Simulation summary

ZrN (zirconium nitride) (space group Fm-3m, No. 225), under a constant hydrostatic pressure of 8 GPa, in tension along [100], other stresses relaxed, stress and strain counted from the hydrostatic state / DFT-r2SCAN / deformation enthalpy at 1% elongation 2.0 meV atom⁻¹ / deformation enthalpy at 2.5% elongation 11.9 meV atom⁻¹ / deformation enthalpy at 5% elongation 43.6 meV atom⁻¹ / deformation enthalpy at 7.5% elongation 89.9 meV atom⁻¹
monoclinic ZrO2 (space group P21/c), Ta on Zr's site, net spin 0 μB at charge +1 and 1 μB at charge 0 / DD-r²SCAN (remark: such values missed their lab check) / vertical luminescence energy for conduction-band electron capture, initial defect charge +1 0.25 eV / vertical photoionisation energy for electron release from charge state 0 1.95 eV
ordered Hf0.5Zr0.5O2 (space group Pc, No. 7), Al incorporated on the Hf sublattice next to N incorporated on the O sublattice, polar orthorhombic phase, Hf and Zr in alternate (001) planes, charge -1, spin 1/2, on the O site with 2 Hf and 1 Zr at a mean 2.11 Å, about C1 symmetry / r²SCAN on HSE06 geometries (remark: this charge is never the stable one) / net spin magnetization summed over all Al sites -0.01 electrons / net spin magnetization summed over all Hf sites -0.01 electrons / net spin magnetization summed over all N sites 0.85 electrons / net spin magnetization summed over all O sites 0.16 electrons / net spin magnetization summed over all Zr sites -0.01 electrons
one Cl atom replacing one O atom in amorphous In-Ga-Zn oxide (In:Ga:Zn atomic ratio 1:1:2), at an O site originally bonded to In at 2.04 Å, Zn at 2.07 Å, Zn at 2.10 Å, In at 2.17 Å / DD-PBE0 (remark: a learned potential made the glass; not checked against measurements; one site in one model; includes a lasting rearrangement of the glass) / V_O filling energy per ½Cl2 (charge 0 vacant, +1 occupied, εF at the CBM, negative if energy is released) -1.91 eV
single-layer α-In2Se3-structured GaInS3 with atomic planes S/Ga/S/In/S from the bottom up, the polar form is the one with its fourfold metal below, in the reversed form with its fourfold metal above, on the polar form's lattice / DFT-PBEsol (remark: not checked against measurements) / valence-band maximum (VBM) vs. vacuum above the slab -5.699 eV / E_CBM − E_vac (top side) -4.116 eV
amorphous oxide of Ga and Zn in the atomic ratio 1:2, Zn atom (bonded to 4 O at 1.89 to 2.03 Å), defect-free, quenched sample 4 / HSE06 on r²SCAN geometries (remark: such values missed their lab check; a learned potential made the glass) / ⁶⁷Zn NQCC (C_Q) -23.2 MHz
gaseous MgMe2, name: dimethylmagnesium / binary-encounter-Bethe (BEB) theory on G0W0 levels//ωB97X-D3(BJ) (remark: not checked against measurements) / total electron impact ionisation cross-section at 70 eV 10.1 Å² / total electron impact ionisation cross-section at 100 eV 9.45 Å² / total electron impact ionisation cross-section at 200 eV 7.09 Å² / total electron impact ionisation cross-section at 500 eV 3.99 Å² / total electron impact ionisation cross-section at 1000 eV 2.37 Å²
bulk SiGe (F-43m) in which 3.12% of the germanium sites are occupied by vanadium (impurity density 7.3×10²⁰ cm⁻³), ordered alloy, periodic array of neutral dopants, at the undoped r2SCAN lattice, no spin-orbit coupling / DFT-r2SCAN (remark: not checked against measurements) / VBM position above EF in the charged, jellium-compensated undoped cell with the same hole count 0.295 eV
an O vacancy near the interface of Al2O3 on In-terminated InP(001), 0.7 Å into the amorphous Al2O3 from interface 2, the lower cation-terminated (001) face of InP against Al2O3, at a site bonded to 2 Al + 1 In / DFT-HSE06 (remark: one site in one model; a lower structure may be missing; this method missed its lab check) / defect effective U parameter centered on charge state +1 -0.39 eV
amorphous form of HfOF2, reaction Hf* + 4 F* + 4 HCOOH(g) → Hf vacancy + Hf(HCOO)4(g) + 4 HF(g) at a top Hf atom (originally bonded to 6 F), 1.39 nm² cell / r²SCAN+rVV10 (remark: this method missed its lab check on which materials etch; one site of one small amorphous model) / overall energy of reaction per atom etched 3.54 eV
W monomer on Ru(0001) with a quarter of the first-layer atoms replaced by Pd / r²SCAN+rVV10 (remark: the added element's arrangement is assumed) / nearest Ru neighbor distance at the minimum-energy binding site 2.33 Å / height above the topmost atom of the clean surface at the most stable adsorption site 1.50 Å / Bader charge at the preferred adsorption site 0.52 e / magnitude of the Hirshfeld atomic spin population N↑ − N↓ of the adatom at the minimum-energy site 0.00 Bohr magnetons
amorphous phase of In-Ga-Zn-O with 1:3:6 cation stoichiometry, O atom (of a hydroxyl; neighbours Ga at 1.89 Å (which has 4 O), Zn at 2.10 Å (5 O), Zn at 2.21 Å (4 O); H at 0.977 Å; 0.98 Å from the defect) at interstitial H (charge +1; as a hydroxyl; nearest metals Zn at 2.3 Å, Ga at 2.5 Å, Ga at 2.6 Å, Zn at 2.7 Å and Ga at 3.1 Å) / r²SCAN with a full core hole (remark: such values missed their lab check; a learned potential made the glass) / O K-edge onset energy relative to that of the same atom in the defect-free cell 2.06 eV / O K-edge XANES centroid shift (same atom, with defect minus without) 0.72 eV